First-principles data

1. ScCu2InO4 (space group P-3m1), -3% biaxial strain in the (0001) plane: HSEsol calculated band gap 1.95 eV
2. Al4PAs2Sb (space group Pmm2), ε = +1% along [001], all other strain components zero: PW91 calculated band gap 0.95 eV
3. B3PSb2 (space group P3m1): HSE06+D3(BJ) calculated band gap 1.05 eV
4. ordered W0.25Mo0.75Se2 (space group P-6m2), [1-100] axis strained uniaxially by -1%: r2SCAN+D3(BJ) calculated band gap 0.87 eV
5. GeTe, sheet: PBEsol calculated band gap 0.59 eV
6. WBa3O6 (space group R-3): WC calculated band gap 3.05 eV
7. AlGa2P2As (space group P3m1), ε_biax = -3.6% in the (0001) plane, all other strains zero: HSE06@PBE calculated band gap 1.63 eV
8. Al3In3Au2Co2 (space group Pm), ε_biax = +2.4% in the (001) plane, all other strains zero: PBE calculated band gap 0.00 eV
9. Si2N2O (space group Cmc21), [001] axis strained uniaxially by +1%: GW (G0W0 from PBE) calculated band gap 7.00 eV
10. rock salt NaBr: HSE06 calculated band gap 5.27 eV; vs measured: band gap 7.5 eV (rock-salt, approximate)
11. WMoS3Te (space group P3m1), -1.5% biaxial strain in the (0001) plane: HSE06 calculated band gap 0.91 eV
12. Pt3TiSe8 (space group C2/m), under biaxial strain of +1.2% in the (100) plane: r2SCAN+D3(BJ) calculated band gap 0.00 eV